Computed values

When a C vacancy near the 4H-SiC/nitrided SiO₂ interface, polar faces (3.8 Å into the 4H-SiC from interface 1, the Si face, (0001), of 4H-SiC against nitrided SiO2, at a site bonded to 4 Si) is calculated with HSE06 (remark: one site in one model; a metastable level; this method missed its lab check), the transition level above valence band of amorphous SiO2 (-1/-2) is 5.01 eV and the transition level below conduction band of amorphous SiO2 (-1/-2) is 2.46 eV.
When an In atom (with a share of the trapped electrons; neighbours O at 2.08, 2.25, 2.28, 2.28 and 2.29 Å; nearest metal In at 3.01 Å; 2.08 Å from the defect) at an O vacancy (charge 0; the missing O was bonded to 3 In and 1 Ga; nearest metals In at 2.0 Å, In at 2.1 Å, In at 2.1 Å, Ga at 2.3 Å and Ga at 4.0 Å) in amorphous In-Ga-O with In:Ga = 2:1 is calculated with r²SCAN ΔSCF (remark: not checked against measurements; a learned potential made the glass; it may ionize in a larger cell), the core-level In 3d binding-energy shift (relative to its element's mean in the defect-free film) is -0.49 eV.